DFT results

* gaseous carbonyl sulfide (COS), S atom (bonded to C), isolated molecule: r2SCAN ΔSCF on r2SCAN+rVV10 geometries S 2p3/2 photoelectron peak position on a vacuum-referenced binding-energy scale calibrated with one experimental line 170.69 eV, ΔEB(S 2p3/2) relative to S bound to 2 H in H2S(g) 0.49 eV, initial-state term of ΔEB(S 2p3/2) relative to S attached to 2 H in H2S gas 0.81 eV, final-state contribution to the S 2p3/2 core-level shift relative to S bonded to 2 H in gas-phase H2S -0.32 eV